Simulation summary

r2SCAN+rVV10 shifted to the HSE06 gap predicts that C5H3N3 in P212121 has a photon energy hν at the 1 per micron onset of direct absorption of 4.79 eV, a calculated E_onset − Eg of 0.06 eV, a photon energy hν at the 10 per micron onset of direct absorption of 4.97 eV, a direct-transition absorption coefficient α(589 nm) of 0.00 per μm and an ideal solar cell efficiency for a 0.5 μm thick absorber with direct absorption only of 0.0 %.
r2SCAN+rVV10 shifted to the HSE06 gap gives C10H21Br2N3 in P21 a photon energy hν at the 1 per micron onset of direct absorption of 5.24 eV, a calculated E_onset − Eg of 0.03 eV, a photon energy hν at the 10 per micron onset of direct absorption of 5.57 eV, a direct-transition absorption coefficient α(589 nm) of 0.00 per μm and an ideal solar cell efficiency for a 0.5 μm thick absorber with direct absorption only of 0.0 %.
r2SCAN shifted to the HSE06 gap gives yttrium oxytungstate (Y2WO6) in P42/mnm a photon energy hν at the 1 per micron onset of direct absorption of 4.55 eV, a calculated E_onset − Eg of 0.44 eV, a photon energy hν at the 10 per micron onset of direct absorption of 4.87 eV, a direct-transition absorption coefficient α(589 nm) of 0.00 per μm and an ideal solar cell efficiency for a 0.5 μm thick absorber with direct absorption only of 0.0 %.
r2SCAN+U shifted to the HSE06 gap gives NiCo3F8 in P1 a photon energy hν at the 1 per micron onset of direct absorption of 5.18 eV, a calculated E_onset − Eg of 0.29 eV, a photon energy hν at the 10 per micron onset of direct absorption of 6.44 eV, a direct-transition absorption coefficient α(589 nm) of 0.00 per μm and an ideal solar cell efficiency for a 0.5 μm thick absorber with direct absorption only of 0.0 %.
r2SCAN+rVV10 shifted to the HSE06 gap gives C20H40Cl2CoN8O6 in P-1 a photon energy hν at the 1 per micron onset of direct absorption of 6.28 eV, a calculated E_onset − Eg of 1.67 eV, a photon energy hν at the 10 per micron onset of direct absorption of 7.90 eV, a direct-transition absorption coefficient α(589 nm) of 0.00 per μm and an ideal solar cell efficiency for a 0.5 μm thick absorber with direct absorption only of 0.0 %.
r2SCAN shifted to the HSE06 gap gives K2LiMnH6 in P-3m1 a photon energy hν at the 1 per micron onset of direct absorption of 2.93 eV, a calculated E_onset − Eg of 0.14 eV, a photon energy hν at the 10 per micron onset of direct absorption of 5.89 eV, a direct-transition absorption coefficient α(589 nm) of 0.00 per μm and an ideal solar cell efficiency for a 0.5 μm thick absorber with direct absorption only of 3.2 %.
r2SCAN+rVV10 shifted to the HSE06 gap predicts that NpHAt2 in R3m has a photon energy hν at the 1 per micron onset of direct absorption of 2.89 eV, a calculated E_onset − Eg of 0.07 eV, a photon energy hν at the 10 per micron onset of direct absorption of 2.99 eV, a direct-transition absorption coefficient α(589 nm) of 0.00 per μm and an ideal solar cell efficiency for a 0.5 μm thick absorber with direct absorption only of 5.7 %.
r2SCAN+U shifted to the HSE06 gap gives vanadium(III) oxyfluoride (VOF) in Pnma a photon energy hν at the 1 per micron onset of direct absorption of 3.30 eV, a calculated E_onset − Eg of 0.16 eV, a photon energy hν at the 10 per micron onset of direct absorption of 4.14 eV, a direct-transition absorption coefficient α(589 nm) of 0.00 per μm and an ideal solar cell efficiency for a 0.5 μm thick absorber with direct absorption only of 2.0 %.